Relaxed structures from a DFT study of these cases:
- B2H6 adsorbed on Ge(100)-(2×1), with one H on each dimer atom
- the reaction Ge-H* + B2H6 → Ge-B2H5* + H2 on Ge(100)-(2×1), with one H on each dimer atom
- the reaction B2H6 → B2H5* + H* (with further changes of bonds) on Ge(100)-(2×1), with one H on each dimer atom

They can include metastable forms and reference structures, such as a clean host or a free molecule. Learned potentials proposed many of the starting structures, and made any amorphous part.

A slab (B2Ge56H30), relaxed in r2SCAN+rVV10 with the first 32 atoms held:
88
Lattice="11.3135 0 0 0 11.3135 0 0 0 30" pbc="T T F"
H 3.677 0.848 6.007
H 9.331 0.846 6
H 4.808 1.98 6.007
H 10.467 1.982 6
H 0.846 3.674 6
H 6.505 3.677 6.007
H 1.982 4.811 6
H 7.637 4.808 6.007
H 3.674 6.503 6
H 9.334 6.505 6.007
H 4.811 7.639 6
H 10.465 7.637 6.007
H 0.848 9.334 6.007
H 6.503 9.331 6
H 1.98 10.465 6.007
H 7.639 10.467 6
Ge 2.828 0 6.937
Ge 8.485 0 6.937
Ge 0 2.828 6.937
Ge 5.657 2.828 6.937
Ge 2.828 5.657 6.937
Ge 8.485 5.657 6.937
Ge 0 8.485 6.937
Ge 5.657 8.485 6.937
Ge 1.414 1.414 8.352
Ge 7.071 1.414 8.352
Ge 4.243 4.243 8.352
Ge 9.899 4.243 8.352
Ge 1.414 7.071 8.352
Ge 7.071 7.071 8.352
Ge 4.243 9.899 8.352
Ge 9.899 9.899 8.352
Ge 11.291 0.022 9.757
Ge 8.507 2.807 9.757
Ge 2.807 2.851 9.758
Ge 0.023 5.635 9.758
Ge 5.634 5.679 9.758
Ge 2.851 8.462 9.758
Ge 8.462 8.507 9.758
Ge 5.679 11.291 9.757
Ge 4.243 1.414 11.082
Ge 7.07 4.242 11.082
Ge 9.9 7.071 11.082
Ge 1.414 9.899 11.082
Ge 9.9 1.415 11.252
Ge 1.418 4.247 11.254
Ge 4.24 7.069 11.255
Ge 7.069 9.897 11.253
Ge 2.828 -0.001 12.442
Ge 5.656 2.829 12.444
Ge 8.485 5.657 12.442
Ge 0.001 8.484 12.445
Ge 0.004 2.832 12.708
Ge 2.83 5.658 12.723
Ge 5.654 8.482 12.714
Ge 8.484 11.312 12.707
Ge 1.497 1.335 13.996
Ge 6.99 1.493 13.995
Ge 4.329 4.159 14.009
Ge 9.821 4.326 13.995
Ge 7.153 6.986 14.001
Ge 1.331 7.158 14.01
Ge 9.979 9.819 13.995
Ge 4.158 9.981 14.002
Ge 5.129 0.528 15.256
Ge 3.363 2.29 15.257
Ge 7.965 3.351 15.251
Ge 6.203 5.114 15.259
Ge 10.776 6.191 15.258
Ge 9.014 7.957 15.256
Ge 2.286 9.031 15.26
Ge 0.522 10.793 15.253
H 2.987 5.814 16.5
H 5.507 0.152 16.7
H 2.983 2.65 16.703
H 8.344 2.974 16.694
H 5.851 5.479 16.711
H 11.137 5.811 16.703
H 8.638 8.335 16.699
H 2.651 8.679 16.712
H 0.145 11.171 16.695
B 3.161 5.988 17.667
H 3.951 6.778 18.068
H 3.386 4.825 18.239
H 2 6.212 18.24
H 1.434 4.262 18.395
B 2.222 5.049 18.809
H 2.391 5.217 19.973

A slab (B2Ge56H30), relaxed in r2SCAN+rVV10 with the first 32 atoms held:
88
Lattice="11.3135 0 0 0 11.3135 0 0 0 30" pbc="T T F"
H 3.677 0.848 6.007
H 9.331 0.846 6
H 4.808 1.98 6.007
H 10.467 1.982 6
H 0.846 3.674 6
H 6.505 3.677 6.007
H 1.982 4.811 6
H 7.637 4.808 6.007
H 3.674 6.503 6
H 9.334 6.505 6.007
H 4.811 7.639 6
H 10.465 7.637 6.007
H 0.848 9.334 6.007
H 6.503 9.331 6
H 1.98 10.465 6.007
H 7.639 10.467 6
Ge 2.828 0 6.937
Ge 8.485 0 6.937
Ge 0 2.828 6.937
Ge 5.657 2.828 6.937
Ge 2.828 5.657 6.937
Ge 8.485 5.657 6.937
Ge 0 8.485 6.937
Ge 5.657 8.485 6.937
Ge 1.414 1.414 8.352
Ge 7.071 1.414 8.352
Ge 4.243 4.243 8.352
Ge 9.899 4.243 8.352
Ge 1.414 7.071 8.352
Ge 7.071 7.071 8.352
Ge 4.243 9.899 8.352
Ge 9.899 9.899 8.352
Ge 11.291 0.021 9.758
Ge 8.506 2.806 9.758
Ge 2.806 2.852 9.758
Ge 0.024 5.635 9.758
Ge 5.633 5.679 9.758
Ge 2.851 8.462 9.758
Ge 8.464 8.507 9.758
Ge 5.679 11.292 9.758
Ge 4.243 1.417 11.082
Ge 7.068 4.242 11.083
Ge 9.902 7.072 11.083
Ge 1.413 9.896 11.082
Ge 9.899 1.414 11.253
Ge 1.417 4.245 11.255
Ge 4.24 7.069 11.256
Ge 7.071 9.9 11.253
Ge 2.828 -0.001 12.437
Ge 5.654 2.831 12.449
Ge 8.485 5.657 12.438
Ge 0.003 8.482 12.45
Ge 8.485 0 12.713
Ge 0.001 2.829 12.709
Ge 2.828 5.657 12.723
Ge 5.656 8.484 12.71
Ge 1.497 1.33 13.993
Ge 6.988 1.497 14.001
Ge 4.324 4.161 14.015
Ge 9.816 4.326 13.994
Ge 7.154 6.988 13.994
Ge 1.332 7.154 14.017
Ge 9.982 9.816 14.002
Ge 4.159 9.983 13.994
Ge 5.126 0.527 15.256
Ge 3.357 2.288 15.257
Ge 7.958 3.359 15.257
Ge 6.196 5.127 15.259
Ge 10.775 6.184 15.261
Ge 9.013 7.953 15.258
Ge 2.3 9.025 15.261
Ge 0.531 10.786 15.257
H 5.501 0.146 16.699
H 2.964 2.639 16.701
H 8.34 2.984 16.699
H 5.843 5.518 16.703
H 2.863 5.699 16.685
H 11.128 5.79 16.704
H 8.631 8.328 16.7
H 2.692 8.674 16.706
H 0.157 11.169 16.7
B 2.667 5.828 17.854
H 1.868 6.603 18.269
H 2.431 4.647 18.378
H 3.815 6.033 18.458
H 4.378 4.078 18.569
B 3.579 4.852 18.986
H 3.38 4.984 20.15

A slab (B2Ge56H30), relaxed in r2SCAN+rVV10 with the first 32 atoms held:
88
Lattice="11.3135 0 0 0 11.3135 0 0 0 30" pbc="T T F"
H 3.677 0.848 6.007
H 9.331 0.846 6
H 4.808 1.98 6.007
H 10.467 1.982 6
H 0.846 3.674 6
H 6.505 3.677 6.007
H 1.982 4.811 6
H 7.637 4.808 6.007
H 3.674 6.503 6
H 9.334 6.505 6.007
H 4.811 7.639 6
H 10.465 7.637 6.007
H 0.848 9.334 6.007
H 6.503 9.331 6
H 1.98 10.465 6.007
H 7.639 10.467 6
Ge 2.828 0 6.937
Ge 8.485 0 6.937
Ge 0 2.828 6.937
Ge 5.657 2.828 6.937
Ge 2.828 5.657 6.937
Ge 8.485 5.657 6.937
Ge 0 8.485 6.937
Ge 5.657 8.485 6.937
Ge 1.414 1.414 8.352
Ge 7.071 1.414 8.352
Ge 4.243 4.243 8.352
Ge 9.899 4.243 8.352
Ge 1.414 7.071 8.352
Ge 7.071 7.071 8.352
Ge 4.243 9.899 8.352
Ge 9.899 9.899 8.352
Ge 11.29 0.022 9.758
Ge 8.507 2.805 9.758
Ge 2.807 2.851 9.758
Ge 0.022 5.636 9.758
Ge 5.635 5.678 9.758
Ge 2.849 8.463 9.758
Ge 8.463 8.509 9.758
Ge 5.68 11.292 9.758
Ge 4.245 1.415 11.083
Ge 7.07 4.239 11.083
Ge 9.9 7.074 11.083
Ge 1.411 9.898 11.083
Ge 9.897 1.412 11.255
Ge 1.415 4.243 11.252
Ge 4.242 7.07 11.252
Ge 7.073 9.902 11.256
Ge 2.828 0 12.438
Ge 8.485 5.657 12.438
Ge 11.31 8.488 12.45
Ge 5.66 2.825 12.451
Ge 8.484 0.001 12.723
Ge -0.001 2.828 12.709
Ge 2.828 5.656 12.713
Ge 5.657 8.486 12.709
Ge 1.497 1.331 13.994
Ge 6.989 1.496 14.018
Ge 4.325 4.16 14.002
Ge 9.816 4.326 13.994
Ge 7.153 6.987 13.993
Ge 1.332 7.153 14.002
Ge 9.981 9.817 14.015
Ge 4.159 9.982 13.994
Ge 5.116 0.528 15.262
Ge 3.356 2.297 15.258
Ge 7.957 3.368 15.261
Ge 6.188 5.129 15.258
Ge 10.782 6.184 15.257
Ge 9.014 7.945 15.258
Ge 2.301 9.016 15.258
Ge 0.539 10.784 15.259
H 8.487 0 16.671
H 5.465 0.135 16.707
H 2.974 2.672 16.701
H 8.349 3.019 16.706
H 5.814 5.511 16.701
H 11.156 5.804 16.701
H 8.623 8.295 16.703
H 2.681 8.642 16.701
H 0.187 11.173 16.704
B 8.304 0.165 17.838
H 7.514 0.956 18.238
H 9.461 0.378 18.421
H 8.068 10.313 18.396
H 10.011 9.739 18.601
B 9.218 10.533 18.994
H 9.025 10.707 20.153

A slab (B2Ge56H30), relaxed in r2SCAN+rVV10 with the first 32 atoms held:
88
Lattice="11.3135 0 0 0 11.3135 0 0 0 30" pbc="T T F"
H 3.677 0.848 6.007
H 9.331 0.846 6
H 4.808 1.98 6.007
H 10.467 1.982 6
H 0.846 3.674 6
H 6.505 3.677 6.007
H 1.982 4.811 6
H 7.637 4.808 6.007
H 3.674 6.503 6
H 9.334 6.505 6.007
H 4.811 7.639 6
H 10.465 7.637 6.007
H 0.848 9.334 6.007
H 6.503 9.331 6
H 1.98 10.465 6.007
H 7.639 10.467 6
Ge 2.828 0 6.937
Ge 8.485 0 6.937
Ge 0 2.828 6.937
Ge 5.657 2.828 6.937
Ge 2.828 5.657 6.937
Ge 8.485 5.657 6.937
Ge 0 8.485 6.937
Ge 5.657 8.485 6.937
Ge 1.414 1.414 8.352
Ge 7.071 1.414 8.352
Ge 4.243 4.243 8.352
Ge 9.899 4.243 8.352
Ge 1.414 7.071 8.352
Ge 7.071 7.071 8.352
Ge 4.243 9.899 8.352
Ge 9.899 9.899 8.352
Ge 11.29 0.022 9.757
Ge 8.507 2.806 9.758
Ge 2.807 2.851 9.757
Ge 0.022 5.636 9.758
Ge 5.635 5.678 9.758
Ge 2.85 8.463 9.758
Ge 8.463 8.508 9.758
Ge 5.68 11.291 9.757
Ge 4.245 1.415 11.081
Ge 7.071 4.241 11.083
Ge 9.899 7.072 11.084
Ge 1.412 9.899 11.081
Ge 9.897 1.413 11.254
Ge 1.415 4.244 11.252
Ge 4.243 7.071 11.253
Ge 7.072 9.899 11.255
Ge 2.829 -0.001 12.437
Ge 5.659 2.827 12.447
Ge 8.485 5.657 12.442
Ge 11.312 8.487 12.447
Ge 8.484 0 12.718
Ge 11.312 2.829 12.708
Ge 2.829 5.658 12.712
Ge 5.657 8.485 12.713
Ge 1.498 1.334 13.989
Ge 6.987 1.495 14.01
Ge 4.326 4.161 14.001
Ge 9.816 4.325 13.998
Ge 7.155 6.987 14
Ge 1.332 7.153 14.001
Ge 9.98 9.816 14.009
Ge 4.159 9.984 13.996
Ge 5.114 0.533 15.259
Ge 3.355 2.3 15.254
Ge 7.957 3.362 15.262
Ge 6.189 5.125 15.261
Ge 10.785 6.184 15.258
Ge 9.018 7.946 15.264
Ge 2.3 9.016 15.257
Ge 0.541 10.785 15.25
H 5.468 0.152 16.703
H 2.972 2.674 16.696
H 8.345 2.991 16.703
H 5.812 5.505 16.703
H 11.162 5.805 16.7
H 8.64 8.309 16.708
H 2.676 8.644 16.702
H 0.185 11.181 16.693
H 9.051 11.158 17.614
H 7.338 10.174 18.116
H 7.515 0.907 18.428
B 7.989 11.13 18.388
H 10.157 9.828 18.701
B 9.694 10.922 18.739
H 10.349 0.559 19.018
H 8.626 10.908 19.511

A slab (B2Ge56H30), relaxed in r2SCAN+rVV10 with the first 32 atoms held:
88
Lattice="11.3135 0 0 0 11.3135 0 0 0 30" pbc="T T F"
H 3.677 0.848 6.007
H 9.331 0.846 6
H 4.808 1.98 6.007
H 10.467 1.982 6
H 0.846 3.674 6
H 6.505 3.677 6.007
H 1.982 4.811 6
H 7.637 4.808 6.007
H 3.674 6.503 6
H 9.334 6.505 6.007
H 4.811 7.639 6
H 10.465 7.637 6.007
H 0.848 9.334 6.007
H 6.503 9.331 6
H 1.98 10.465 6.007
H 7.639 10.467 6
Ge 2.828 0 6.937
Ge 8.485 0 6.937
Ge 0 2.828 6.937
Ge 5.657 2.828 6.937
Ge 2.828 5.657 6.937
Ge 8.485 5.657 6.937
Ge 0 8.485 6.937
Ge 5.657 8.485 6.937
Ge 1.414 1.414 8.352
Ge 7.071 1.414 8.352
Ge 4.243 4.243 8.352
Ge 9.899 4.243 8.352
Ge 1.414 7.071 8.352
Ge 7.071 7.071 8.352
Ge 4.243 9.899 8.352
Ge 9.899 9.899 8.352
Ge 11.291 0.023 9.758
Ge 8.509 2.807 9.758
Ge 2.805 2.851 9.758
Ge 0.022 5.633 9.758
Ge 5.636 5.679 9.758
Ge 2.851 8.464 9.758
Ge 8.463 8.506 9.758
Ge 5.678 11.291 9.758
Ge 4.24 1.413 11.082
Ge 7.074 4.244 11.083
Ge 9.898 7.068 11.084
Ge 1.415 9.902 11.083
Ge 9.901 1.417 11.255
Ge 1.412 4.24 11.255
Ge 4.243 7.071 11.252
Ge 7.071 9.899 11.252
Ge 2.826 0.003 12.449
Ge 5.657 2.829 12.438
Ge 0 8.485 12.438
Ge 8.489 5.653 12.452
Ge 8.485 0.001 12.709
Ge -0.001 2.829 12.723
Ge 2.828 5.657 12.709
Ge 5.657 8.485 12.713
Ge 1.496 1.333 14.015
Ge 6.987 1.497 13.994
Ge 4.326 4.16 13.994
Ge 9.818 4.324 14.02
Ge 7.154 6.988 14.002
Ge 1.331 7.155 13.994
Ge 9.982 9.816 13.994
Ge 4.16 9.982 14.002
Ge 5.129 0.531 15.257
Ge 3.369 2.299 15.259
Ge 7.944 3.356 15.262
Ge 6.184 5.125 15.258
Ge 10.786 6.198 15.262
Ge 9.017 7.958 15.258
Ge 2.298 9.013 15.258
Ge 0.53 10.774 15.259
H 5.509 0.158 16.701
H 3.018 2.689 16.703
H 0.009 2.829 16.669
H 8.291 2.963 16.707
H 5.803 5.5 16.701
H 11.178 5.852 16.708
H 8.643 8.339 16.701
H 2.671 8.634 16.701
H 0.141 11.125 16.704
B 11.136 3.005 17.834
H 10.339 3.794 18.224
H 10.909 1.845 18.407
H 0.976 3.237 18.418
H 1.546 1.291 18.611
B 0.746 2.08 18.999
H 0.553 2.262 20.157

A slab (B2Ge56H30), relaxed in r2SCAN+rVV10 with the first 32 atoms held:
88
Lattice="11.3135 0 0 0 11.3135 0 0 0 30" pbc="T T F"
H 3.677 0.848 6.007
H 9.331 0.846 6
H 4.808 1.98 6.007
H 10.467 1.982 6
H 0.846 3.674 6
H 6.505 3.677 6.007
H 1.982 4.811 6
H 7.637 4.808 6.007
H 3.674 6.503 6
H 9.334 6.505 6.007
H 4.811 7.639 6
H 10.465 7.637 6.007
H 0.848 9.334 6.007
H 6.503 9.331 6
H 1.98 10.465 6.007
H 7.639 10.467 6
Ge 2.828 0 6.937
Ge 8.485 0 6.937
Ge 0 2.828 6.937
Ge 5.657 2.828 6.937
Ge 2.828 5.657 6.937
Ge 8.485 5.657 6.937
Ge 0 8.485 6.937
Ge 5.657 8.485 6.937
Ge 1.414 1.414 8.352
Ge 7.071 1.414 8.352
Ge 4.243 4.243 8.352
Ge 9.899 4.243 8.352
Ge 1.414 7.071 8.352
Ge 7.071 7.071 8.352
Ge 4.243 9.899 8.352
Ge 9.899 9.899 8.352
Ge 11.291 0.022 9.758
Ge 8.507 2.807 9.757
Ge 2.807 2.851 9.758
Ge 0.023 5.635 9.758
Ge 5.634 5.679 9.759
Ge 2.851 8.462 9.758
Ge 8.462 8.507 9.758
Ge 5.679 11.291 9.758
Ge 4.243 1.414 11.082
Ge 7.07 4.242 11.083
Ge 9.899 7.071 11.083
Ge 1.414 9.898 11.083
Ge 9.9 1.415 11.252
Ge 1.418 4.246 11.254
Ge 4.241 7.069 11.256
Ge 7.068 9.897 11.253
Ge 2.828 0 12.443
Ge 5.655 2.829 12.445
Ge 8.485 5.657 12.443
Ge 0 8.484 12.445
Ge 0.003 2.832 12.708
Ge 2.83 5.658 12.723
Ge 5.654 8.483 12.715
Ge 8.483 11.312 12.708
Ge 1.497 1.336 13.997
Ge 6.989 1.493 13.996
Ge 4.329 4.159 14.01
Ge 9.821 4.326 13.997
Ge 7.153 6.986 14.003
Ge 1.33 7.157 14.01
Ge 9.978 9.818 13.996
Ge 4.158 9.982 14.003
Ge 5.128 0.529 15.258
Ge 3.362 2.291 15.26
Ge 7.965 3.35 15.253
Ge 6.203 5.113 15.26
Ge 10.777 6.19 15.26
Ge 9.014 7.956 15.258
Ge 2.285 9.031 15.26
Ge 0.522 10.793 15.253
H 2.968 5.776 16.49
H 5.505 0.153 16.702
H 2.982 2.653 16.706
H 8.342 2.974 16.696
H 5.854 5.476 16.713
H 11.139 5.811 16.705
H 8.638 8.334 16.701
H 2.647 8.681 16.712
H 0.145 11.17 16.696
B 3.176 5.995 17.643
H 3.968 6.809 17.991
H 2.029 6.228 18.243
H 3.432 4.857 18.25
H 1.496 4.277 18.494
B 2.286 5.09 18.851
H 2.491 5.308 20

A slab (B2Ge56H28), relaxed in r2SCAN+rVV10 with the first 32 atoms held:
86
Lattice="11.3135 0 0 0 11.3135 0 0 0 30" pbc="T T F"
H 3.677 0.849 6.007
H 9.331 0.846 6
H 4.808 1.98 6.007
H 10.467 1.982 6
H 0.846 3.674 6
H 6.505 3.677 6.007
H 1.982 4.811 6
H 7.637 4.808 6.007
H 3.674 6.503 6
H 9.334 6.505 6.007
H 4.811 7.639 6
H 10.465 7.637 6.007
H 0.849 9.334 6.007
H 6.503 9.331 6
H 1.98 10.465 6.007
H 7.639 10.467 6
Ge 2.828 0 6.937
Ge 8.485 0 6.937
Ge 0 2.828 6.937
Ge 5.657 2.828 6.937
Ge 2.828 5.657 6.937
Ge 8.485 5.657 6.937
Ge 0 8.485 6.937
Ge 5.657 8.485 6.937
Ge 1.414 1.414 8.352
Ge 7.071 1.414 8.352
Ge 4.243 4.243 8.352
Ge 9.899 4.243 8.352
Ge 1.414 7.071 8.352
Ge 7.071 7.071 8.352
Ge 4.243 9.899 8.352
Ge 9.899 9.899 8.352
Ge 11.291 0.023 9.758
Ge 8.507 2.807 9.757
Ge 2.806 2.851 9.758
Ge 0.023 5.634 9.756
Ge 5.634 5.679 9.759
Ge 2.852 8.463 9.757
Ge 8.462 8.508 9.758
Ge 5.678 11.292 9.757
Ge 4.243 1.415 11.084
Ge 7.07 4.241 11.083
Ge 9.9 7.07 11.08
Ge 1.416 9.899 11.08
Ge 9.898 1.417 11.254
Ge 1.414 4.243 11.254
Ge 4.241 7.07 11.257
Ge 7.07 9.902 11.253
Ge 2.827 0 12.444
Ge 5.657 2.826 12.447
Ge 8.488 5.654 12.441
Ge 0.002 8.484 12.438
Ge 8.486 0.001 12.711
Ge 11.312 2.832 12.715
Ge 2.824 5.657 12.717
Ge 5.659 8.484 12.714
Ge 1.493 1.331 14.002
Ge 6.99 1.495 14.006
Ge 4.326 4.161 14.002
Ge 9.814 4.329 14.007
Ge 7.167 6.99 13.996
Ge 1.322 7.153 14.005
Ge 9.972 9.803 13.986
Ge 4.157 9.98 14
Ge 0.519 10.777 15.248
Ge 5.121 0.532 15.258
Ge 3.356 2.298 15.261
Ge 7.951 3.361 15.264
Ge 6.19 5.131 15.257
Ge 10.763 6.202 15.269
Ge 9.001 7.977 15.298
Ge 2.29 9.018 15.257
H 5.491 0.153 16.706
H 2.981 2.672 16.705
H 8.329 2.985 16.707
H 5.81 5.507 16.701
H 11.156 5.814 16.706
H 2.668 8.644 16.702
H 8.416 11.081 16.693
H 0.149 11.152 16.696
H 7.349 9.375 17.026
B 8.381 8.574 17.171
B 8.164 10.28 17.538
H 9.205 9.472 17.655
H 8.129 7.776 18.016
H 7.778 10.597 18.617

A slab (B2Ge56H30), relaxed in r2SCAN+rVV10 with the first 32 atoms held:
88
Lattice="11.3135 0 0 0 11.3135 0 0 0 30" pbc="T T F"
H 3.677 0.848 6.007
H 9.331 0.846 6
H 4.808 1.98 6.007
H 10.467 1.982 6
H 0.846 3.674 6
H 6.505 3.677 6.007
H 1.982 4.811 6
H 7.637 4.808 6.007
H 3.674 6.503 6
H 9.334 6.505 6.007
H 4.811 7.639 6
H 10.465 7.637 6.007
H 0.848 9.334 6.007
H 6.503 9.331 6
H 1.98 10.465 6.007
H 7.639 10.467 6
Ge 2.828 0 6.937
Ge 8.485 0 6.937
Ge 0 2.828 6.937
Ge 5.657 2.828 6.937
Ge 2.828 5.657 6.937
Ge 8.485 5.657 6.937
Ge 0 8.485 6.937
Ge 5.657 8.485 6.937
Ge 1.414 1.414 8.352
Ge 7.071 1.414 8.352
Ge 4.243 4.243 8.352
Ge 9.899 4.243 8.352
Ge 1.414 7.071 8.352
Ge 7.071 7.071 8.352
Ge 4.243 9.899 8.352
Ge 9.899 9.899 8.352
Ge 5.669 0.002 9.758
Ge 11.292 0.021 9.755
Ge 2.824 2.845 9.757
Ge 8.512 2.801 9.759
Ge 0.001 5.644 9.759
Ge 5.629 5.684 9.76
Ge 2.853 8.46 9.757
Ge 8.47 8.488 9.757
Ge 4.268 1.448 11.133
Ge 7.07 4.242 11.075
Ge 9.868 7.044 11.132
Ge 1.415 9.897 11.077
Ge 1.416 4.246 11.207
Ge 7.068 9.9 11.2
Ge 9.905 1.41 11.255
Ge 4.24 7.072 11.263
Ge 2.834 0 12.439
Ge -0.001 8.478 12.442
Ge 5.701 2.88 12.518
Ge 8.436 5.611 12.512
Ge 0.035 2.839 12.675
Ge 2.804 5.635 12.687
Ge 5.679 8.514 12.676
Ge 8.478 11.275 12.67
Ge 1.502 1.333 13.986
Ge 7.021 1.442 13.989
Ge 4.298 4.198 14.035
Ge 9.863 4.294 13.998
Ge 7.116 7.022 14.013
Ge 1.332 7.145 13.994
Ge 9.978 9.811 13.991
Ge 4.165 9.976 13.987
Ge 2.293 9.019 15.245
Ge 0.528 10.787 15.244
Ge 5.132 0.521 15.252
Ge 3.363 2.289 15.26
Ge 10.783 6.184 15.26
Ge 9.012 7.951 15.258
Ge 8.513 2.79 15.352
Ge 5.491 5.846 15.401
H 4.388 6.922 15.549
H 9.449 1.856 16.135
H 7.709 3.578 16.395
H 5.506 0.146 16.698
H 2.973 2.621 16.71
H 11.161 5.812 16.705
H 8.654 8.335 16.705
H 2.664 8.654 16.693
H 0.152 11.166 16.687
B 6.092 5.375 17.323
H 5.726 4.16 17.654
H 7.215 5.56 17.67
H 5.289 6.006 18.15
H 3.82 4.612 18.208
B 4.953 4.788 18.522
H 5.347 4.577 19.623
